{"compound": "Sc4NiIr2", "space_group": "I4/mmm", "method": "r2SCAN", "bulk modulus K [GPa]": 106}
{"compound": "La₁₀Bi₈O₂₇", "space_group": "P1", "method": "r2SCAN", "bulk modulus K [GPa]": 62}